monoclinic Y2InCu3O6 (C2/m, No. 12), at p = 8 GPa; r2SCAN (remark: without LO-TO splitting); highest optical phonon frequency at Γ 719 1/cm
δ-TaNi3; HSE06 (remark: without LO-TO splitting); highest optical phonon frequency at Γ 274 1/cm
ThCr2Si2-type SrCo2Si2, (001) in-plane biaxial strain of +1%, no out-of-plane cell relaxation; HSE06 (remark: without LO-TO splitting); highest optical phonon frequency at Γ 394 1/cm
Ba2NiHg (R3m); PET-OMat-S (machine-learned potential) (remark: without LO-TO splitting); highest optical phonon frequency at Γ 130 1/cm
hexagonal LaInAl (P63/mmc, No. 194); PET-OMat-S (machine-learned potential) (remark: without LO-TO splitting); highest optical phonon frequency at Γ 259 1/cm
hexagonal SrAu5 (P6/mmm, No. 191); HSE06 (remark: without LO-TO splitting); highest optical phonon frequency at Γ 170 1/cm
tetragonal CuAlTe2 (I-42d, No. 122), under biaxial strain of +3% in the (100) plane; PBEsol (remark: without LO-TO splitting); highest optical phonon frequency at Γ 309 1/cm
L12 PtNi3; HSEsol (remark: doubtful: the run may have ended in a false, metastable or unconverged electronic or spin state; without LO-TO splitting); highest optical phonon frequency at Γ 255 1/cm